DFT results

PBE0-D3(BJ) run on the gas-phase reaction Ti(SiMe3)4 → Ti(SiMe3)3 + SiMe3 finished: Ti-Si bond distance to the departing ligand in the reactant complex = 2.682 Å, total bond order to the leaving ligand (Wiberg-Mayer analysis) = 0.73, compliance-based force constant of the bond that breaks = 92 N/m, Bader fragment charge of the leaving ligand before dissociation = -0.46 e, De (frozen fragment geometries) = 209 kJ mol⁻¹